* SrPdZnSn2, film with its surfaces parallel to the (100) planes, slab thickness of about 9 Å, indexed in the ordered cell, Pd atoms nearest the surface replaced with Ni: HSE12s+SOC density of states within about 0.2 eV of the Fermi energy 0.424 states/eV per atom
* Zr2IrP (P21/m), (010) surface plane, 7.6 Å thick film: HSE06 density of states within about 0.2 eV of the Fermi energy 0.442 states/eV per atom
* manganese disilicide (I4/mmm), (001) surface plane, 3.7 Å thick film: BLYP+SOC density of states within about 0.2 eV of the Fermi energy 0.809 states/eV per atom, highest spin magnetic moment among all atomic sites 2.452 Bohr magnetons, largest absolute orbital contribution to an atom's magnetic moment 0.014 Bohr magnetons
* Ta4VMo (P4/mmm), (110) surface plane, 9.0 Å thick film: r2SCAN+SOC (remark: doubtful) density of states within about 0.2 eV of the Fermi energy 1.055 states/eV per atom
* Ni7Zn3 (C2/m), (010) surface plane, 5.4 Å thick film: HISS (remark: doubtful: the cells may be in different spin or electronic states, so their differences needn't come from the stated change) density of states within about 0.2 eV of the Fermi energy 0.213 states/eV per atom, DOS spin polarization near EF -5.92 %, highest spin magnetic moment among all atomic sites 1.001 Bohr magnetons
* UPtSn (P-62m): HSE06 density of states within about 0.2 eV of the Fermi energy 0.380 states/eV per atom, DOS spin polarization near EF 62.99 %, highest spin magnetic moment among all atomic sites 2.622 Bohr magnetons
* Mg4AlSn (P4/mmm), (101) surface, 11.6 Å film: vdW-DF-C09 (remark: doubtful) density of states within about 0.2 eV of the Fermi energy 0.447 states/eV per atom
* AgSn5Sb4 (I4/mmm): r2SCAN density of states within about 0.2 eV of the Fermi energy 0.503 states/eV per atom
* NbMoS3Se (Pm), ultrathin sheet, 2 ML: r2SCAN+D3(BJ) density of states within about 0.2 eV of the Fermi energy 0.524 states/eV per atom
* Mg7In2 (P-31m): r2SCAN (remark: doubtful) density of states within about 0.2 eV of the Fermi energy 0.313 states/eV per atom
* Ca3Pd2Sn3 (C2/m), (010) surface plane, 9.2 Å thick film: PBEsol density of states within about 0.2 eV of the Fermi energy 0.531 states/eV per atom
* Nb4B2SnGe (P-6m2), (11-20) surface plane, 6.5 Å thick film: r2SCAN density of states within about 0.2 eV of the Fermi energy 0.550 states/eV per atom